[PBEsol on HSE06 geometries] wurtzite aluminium nitride (P6₃mc), tungsten incorporated on the aluminum sublattice, charge 0, spin 3/2, about Cs symmetry, nucleus: Al with 4 N at 1.87 to 1.90 Å, 3.1 Å from the atom with the most spin, mean of 2 alike (remark: the ground state is unsure; the isotropic part lacks core polarization): a_iso(²⁷Al) = 9.50 MHz, ²⁷Al anisotropic hyperfine constant b (A∥ = a + 2b) = 0.71 MHz
[r²SCAN on HSE06 geometries] α-aluminium oxide, nitrogen incorporated on the oxygen sublattice neighboring a copper interstitial, charge +2, spin 1, about C1 symmetry, nucleus: Al with 5 O at 1.83 to 1.99 Å and 1 N at 2.03 Å, 3.65 Å from the atom with the most spin (remark: the isotropic part lacks core polarization): a_iso(²⁷Al) = 5.67 MHz, ²⁷Al anisotropic hyperfine constant b (A∥ = a + 2b) = 1.49 MHz